DFT results

- gaseous Ag(CNMe), name: (methyl isocyanide)silver: ωB97M-V//ωB97X-D3(BJ) contribution of silver 5s atomic orbitals to the molecular orbital holding the excess electron in the dissociated anion 98 %, excess-electron orbital RMS radius, dissociated anion 2.3 Å